First-principles data

Compound & Symmetry & Functional & Result \\
\hline
Sr2Ca2Pb2P2BiSb & Cm & r2SCAN+SOC & formation energy -0.80 eV per atom \\
CsAuTe & Cmcm & MACE-MPA-0 (machine-learned potential) & formation energy -0.72 eV per atom \\
Ir4As4TeSe3 & R3 & hybrid DFT (HSE06) & calculated smallest direct gap 2.325 eV \\
Cd2SeTe & Pmmn & DFT (LDA) & formation energy -0.36 eV per atom \\